DFT results

Compound	Symmetry	Case	Functional	Remark	Energy relative to the I4mm order with 50% unlike pairs [meV/atom]
V5W3Pd4	I4mm, tetragonal	I4mm order with 67% unlike pairs	HISS	doubtful: it includes the strain energy of another functional's geometry	-45.33